Computed values

- WMoAl2N4 (space group P3m1), (11-20) surface, 6.0 Å film: PBEsol+DMFT largest long-lived d-shell local moment in the paramagnetic state 0.035 Bohr magnetons, largest equal-time local magnetic moment of any d shell 1.723 Bohr magnetons
- CaRh2GeP(100) (space group I4mm), 4.0 Å film: PBEsol surface formation energy 1.49 J/m^2